Co2GdNi3 (space group #65); r²SCAN (remark: not the ground state; doubtful: it includes the strain energy of another functional's geometry); formation energy referenced to the P6/mmm phases of GdCo5 and GdNi5 0.378 meV per atom